Calculated properties

[r²SCAN] LaMg2Au4Al (R-3m): absorption cross section per unit volume of a small sphere in water from 400 to 700 nm = 16 μm²/μm³, absorption cross section per unit volume of a small sphere in water from 700 to 1350 nm = 4.4 μm²/μm³